{"compound": "CO-precovered Ru(0001) (3.9 CO per nm²) with adsorbed Ru(CO)4", "system": "1.02 nm² surface supercell", "method": "optB88-vdW//rev-vdW-DF2", "remark": "the same calculation in rev-vdW-DF2 missed its lab check on clean surfaces; a ligand is bound by another atom than usual; an adsorbed state may be short-lived", "adsorption energy E_ads (negative = bound) [eV]": -3.85}
{"compound": "a-In-Ga-O (cation ratio In:Ga = 3:1)", "system": "In atom (bonded to 6 O; 2.92 Å from the defect) at interstitial H (charge +1; as a hydroxyl; nearest metals In at 2.7 Å, In at 2.7 Å, In at 2.8 Å, In at 2.9 Å and In at 3.0 Å)", "method": "r²SCAN", "remark": "not checked against measurements; a learned potential made the glass; includes a lasting rearrangement of the glass; without the cell's charged background, about 0.2 eV higher per unit of positive charge; with the core hole its sign may differ", "initial-state ΔBE(In 1s) vs. the In mean in the defect-free film [eV]": -0.43, "initial-state chemical shift of the In 1s XPS binding energy from the same atom's defect-free value [eV]": 0.06}
{"compound": "CH3F(ads) on bare monoclinic-phase ZrO2(-111)", "system": "molecular adsorption, coverage 0.75 nm⁻²", "method": "RPBE-D3//r²SCAN+rVV10", "remark": "not checked against measurements", "adsorption energy (negative if bound) [eV]": -0.48}
{"compound": "(101) surface of α-cristobalite SiO2 with 4.9 Q³ silanols/nm²", "system": "band of the antisymmetric C-H stretch of CH3 bonded to Si (6 modes per cell) at the reacting site before the step O-SiMe3* + InMe3 → O-InMe2* + SiMe4 (earlier: SiMe3(NMe2) binds at O-H and loses NMe2 as HNMe2), 1.6 nm² supercell", "method": "r²SCAN+rVV10", "remark": "such values missed their lab check in r2SCAN+rVV10", "position of the band's lowest-lying mode in the harmonic approximation [cm^-1]": 3089, "upper end of the band's harmonic frequency range [cm^-1]": 3098, "ω_harm for an E-field along the surface normal [cm^-1]": 3097, "harmonic IR band position for light polarized parallel to the surface [cm^-1]": 3091}
{"compound": "titanium-doped HfO2 in the polar Pca2_1 phase, Ti on 12.5% of cation sites", "system": "(111) layer under equibiaxial strain of 0%, one Hf28Ti4O64 special quasi-random cell, domain-wall-free switching through Pbcm with oxygen displaced across the cation layers", "method": "r²SCAN+rVV10", "V‡ per cation site [Å³]": 32.01, "calculated E_gap (at the transition state) [eV]": 3.41}
{"compound": "amorphous Si3N4 surface with 4.3 F/nm² and 4.3 NH/nm²", "system": "etch step (*N)2(*NH)SiF + HF(g) + NH3(g) → (*N)2SiF2···*NH2 + NH3(g) (HF adding across the Si-N back bond (to *NH), with NH3 as the proton's relay), at the Si initially bonded to F (1.59 Å) and three N (1.69, 1.80 and 1.84 Å), 1.16 nm² cell", "method": "r²SCAN+rVV10", "remark": "this method missed its lab check on barriers; its edge-sharing tetrahedra may be unusually reactive; one patch of a glass that a learned potential made; one site of one small amorphous model; other bonds change too; the surface is metastable, as it has a lower form", "forward barrier from the adsorbed state [eV]": 0.50, "relative TS energy (separated reactants = 0) [eV]": -0.97, "energy barrier for the back reaction from the adsorbed product complex [eV]": 2.67, "overall activation barrier including desorption (largest uphill energy difference from any state to a later one) [eV]": 0.72}
{"compound": "Ga-vacancy defect near the interface of a pseudomorphically strained Al0.25Ga0.75N epilayer on GaN(0001)", "system": "4.2 Å into GaN from interface 2, N-polarity (000-1) face of GaN touching Al0.25Ga0.75N, 4 bonds to N", "method": "HSE06", "remark": "one site in one model; a metastable level; the defect moves or rebonds away from this site; includes a wider rearrangement of the stack; this method missed its lab check; includes rebonding", "vertical trap level above EV of GaN, charge state +3 → +2 [eV]": 2.06, "Franck-Condon shift in the final state of the +3 → +2 charge transition [eV]": 1.16, "vertical trap level above EV of GaN, charge state +2 → +3 [eV]": -0.21, "Franck-Condon shift in the final state of the +2 → +3 charge transition [eV]": 1.11, "mass-weighted displacement ΔQ between charge states +3 and +2 [amu^½ Å]": 13.8}
{"compound": "the aqueous oxidation of the In-As bond of In(OH)2(H2O)-AsH2 (a cluster model of InAs) by H2O2", "system": "2 further explicit waters, etchant at 1 mol/L, multistep oxidation", "method": "r²SCAN-D4/SMD//B3LYP-D4", "remark": "this method missed its lab check; the change with temperature is unreliable; the metal has fewer neighbors than in many solids, so may react far more easily than its film; the metal may hold too few waters; ωB97M-V's barriers on metals are below measured ones", "per-bond log10 TST rate (rate in s⁻¹) for 1 M etchant at T = 80 °C": 2.1}
{"compound": "bare WO3(001) in the monoclinic phase", "system": "reaction H2 → H* + H* (dissociative adsorption), surface cell area 1.08 nm²", "method": "transition-state theory on ωB97M-V//r²SCAN+rVV10", "remark": "r2SCAN+rVV10 missed its lab check on barriers", "log rate (base 10, s⁻¹ per free site) with the gas at 1 Torr as the initial state, at 100 °C": -11.6, "log rate (base 10, s⁻¹ per free site) with the gas at 1 Torr as the initial state, at 200 °C": -8.5, "log rate (base 10, s⁻¹ per free site) with the gas at 1 Torr as the initial state, at 300 °C": -6.5, "log rate (base 10, s⁻¹ per free site) with the gas at 1 Torr as the initial state, at 400 °C": -5.1}
{"compound": "bare, distorted (100) surface of cubic TaN", "system": "surface Ta atom (bonded to 5 N, and to N of the adsorbate; 0.6 Å below the adsorbate-free surface's top heavy atom) beside intact adsorbed pyrrole, adsorbate coverage of 0.65 per nm²", "method": "RPBE ΔSCF on r²SCAN+rVV10 geometries", "remark": "its lab check passed, but had no case like this; the thin slab distorts; the surface is metastable, as it has a lower form; the slab is probably too thin, so it may be 0.4 eV off; its calibration, in a metal, may not carry over", "Ta 4f7/2 core-level binding energy relative to EF (calibrated against one experimental peak) [eV]": 23.73}
{"compound": "Si–O bond cleavage in SiF3-OSiH3 (a cluster model of SiO2) by H2O2 in aqueous solution with the reagent's O–O bond left intact", "system": "associative pathway, 3 additional explicit waters, etchant concentration 1 mol/L", "method": "ωB97M-V/C-PCM//B3LYP-D4", "remark": "this method missed its lab check", "Gibbs free energy of the reactant complex relative to the separated reactants at 25 °C [kJ/mol]": 29.4, "Gibbs free energy of the first transition state (Si-O bond formation) relative to the separated reactants at 25 °C [kJ/mol]": 42.4, "ΔG for forming the first intermediate, an adduct, from the separate reactants at 25 °C [kJ/mol]": 28.8, "free energy of the hydrogen-transfer transition state TS2 with respect to the isolated reactants at 25 °C [kJ/mol]": 41.6, "G(INT2, adduct) − G(separated reactants) at 25 °C [kJ/mol]": 33.1, "Gibbs free energy of TS3 (Si–O bond formation with H transfer) relative to the separated reactants at 25 °C [kJ/mol]": 65.7}
{"compound": "In2O3 (Ia-3) with Sb on 1.56% of the In sites (4.8×10²⁰ cm⁻³)", "system": "periodic array of neutral dopants, site beside 6 O, at the undoped r2SCAN lattice, no spin-orbit coupling", "method": "LAK on r²SCAN geometries", "remark": "not checked against measurements", "free electrons per dopant": 2}
{"compound": "bare In0.5Ga0.5As(110)", "system": "etch step COF2(g) → COF (on 1 As) + F (on 1 In) (COF2 breaking its C-F bond), 1.46 nm² cell", "method": "r²SCAN+rVV10", "remark": "not checked against measurements; the alloy is an ordered stand-in", "reaction energy ΔEr (product relative to isolated reactants) [eV]": -0.85}
{"compound": "4-atom Fe cluster on the Pt(111) surface", "system": "no chemical reaction with the support", "method": "r²SCAN+rVV10", "remark": "this method missed its lab check; includes a change of the slab's own moment", "energy of the heaped or upright form relative to the flat-lying form [eV]": 1.14}
{"compound": "HfZrO4", "space_group": "Pc", "system": "F on O's site next to Ti on Hf's site, an ordered alloy, in its lowest form at each charge", "method": "HSE06", "remark": "the supercell may bias an open shell's anisotropy; not checked against measurements", "CTL (0/-1) referenced to the valence band edge, cell volume changed hydrostatically by -1.5% [eV]": 4.916, "CTL (0/-1) referenced to the valence band edge, cell volume changed hydrostatically by +1.5% [eV]": 4.778, "CTL (0/-1) referenced to the valence band edge, -2% in-plane biaxial strain on (001) [eV]": 4.947, "CTL (0/-1) referenced to the valence band edge, +2% in-plane biaxial strain on (001) [eV]": 4.797, "thermodynamic transition level ε(0/-1) relative to the valence band maximum, uniaxial stress along [100] giving -1% strain [eV]": 4.831, "thermodynamic transition level ε(0/-1) relative to the valence band maximum, uniaxial stress along [100] giving +1% strain [eV]": 4.852}
{"compound": "cassiterite (SnO2)", "system": "aluminum–aluminum defect pair (Al_Sn–Al_Sn), charge -1, spin 1/2, about Cs symmetry, nucleus: O with 2 Al at 2.11 to 2.16 Å and 1 Sn at 2.21 Å, with the most spin", "method": "PBEsol on HSE06 geometries", "isotropic ¹⁷O HFCC [MHz]": -23.0, "electron–nuclear dipolar coupling constant T for ¹⁷O (A∥ = A_iso + 2T) [MHz]": -85.0, "CQ(¹⁷O) [MHz]": -6.42, "spin density integrated over the atom's Voronoi cell [electrons]": 0.591}